Q: What does GGA-PBEsol give for cubic perovskite calcium zirconate (at 1.5 GPa) (remark: doubtful)?
A: The harmonic mean of the directional hole effective masses is 1.253 m_e.